At the SCAN level, NbW2CN2 (P-6m2) (-2.4% biaxial (0001) strain at constant perpendicular cell length) shows a computed VBM–CBM gap of 0.00 eV.
At the WC level, MnFePt6 (P4/mmm) (under biaxial strain of +1.5% in the (100) plane) (remark: doubtful) shows a spin polarization ratio near the Fermi energy of 0.79 %.